First-principles data

We ran DFT (PBE) on hexagonal intermetallic Be$_4$TaCr (space group P6$_3$/mmc) and found that its formation energy per atom is -0.19 eV/atom. We ran LAK on hexagonal Pt$_2$Ge (platinum germanide) (space group P6$_3$/mmc) (remark: doubtful: it includes the strain energy of another functional's geometry) and found that its formation energy per atom is -0.19 eV/atom. We ran PET-OMat-S (machine-learned potential) on Cd3Zn3As4 (space group P-42m) and found that its formation energy per atom is 0.05 eV/atom. We ran rSCAN on tetragonal Zr$_2$AgCuSi$_4$ (zirconium silver copper silicide) (space group P-4m2) (remark: doubtful: it includes the strain energy of another functional's geometry) and found that its formation energy per atom is -0.42 eV/atom. When monoclinic SnSiO$_4$ (space group P2$_1$) is calculated with r2SCAN+D3(BJ) (remark: doubtful: it includes the strain energy of another functional's geometry), the formation energy per atom is -2.25 eV/atom. We ran r2SCAN+D3(BJ) on monoclinic Zn$_3$Bi$_2$S$_2$Cl$_8$ (space group C2/m) and found that its formation energy per atom is -1.08 eV/atom. When HfTa2WC4 (space group R3m) is calculated with PET-MAD-S 1.6 (machine-learned potential), the formation energy per atom is -0.62 eV/atom. We ran SevenNet-l3i5 (machine-learned potential) on tetragonal BiNbO$_4$ (bismuth niobium oxide) (space group I-4m2) and found that its formation energy per atom is -1.96 eV/atom. We ran DFT (PBEsol) on rhombohedral VSiC$_2$ (space group R3m) (remark: doubtful: it includes the strain energy of another functional's geometry) and found that its formation energy per atom is 0.10 eV/atom. When trigonal ScGe$_2$SbS$_5$ (space group P3m1) is calculated with DFT-LDA, the formation energy per atom is -0.89 eV/atom. We ran PET-OMat-S (machine-learned potential) on rhombohedral Al$_8$BSi$_5$ (space group R-3m) and found that its formation energy per atom is 0.26 eV/atom. We ran MACE-MPA-0 (machine-learned potential) on rhombohedral ScTlSeTe (space group R3m) and found that its formation energy per atom is -1.10 eV/atom. We ran TPSS on eta-AuSn$_4$ (space group Ccce) (remark: doubtful: it includes the strain energy of another functional's geometry) and found that its formation energy per atom is -0.13 eV/atom. In the lab, AuSn4 (η, PtSn4 type, Aea2) shows a formation enthalpy of -39.5 kJ/mol. When Ag2CoSn (space group Pmm2) is calculated with PW91, the formation energy per atom is 0.25 eV/atom. When Rh3Al4 (space group Cm) is calculated with DFT (PBE) (remark: doubtful: it includes the strain energy of another functional's geometry), the formation energy per atom is -0.75 eV/atom. We ran PET-OMat-S (machine-learned potential) on rhombohedral Sn$_2$Pb$_2$CGe$_3$ (space group R3m) and found that its formation energy per atom is 0.50 eV/atom.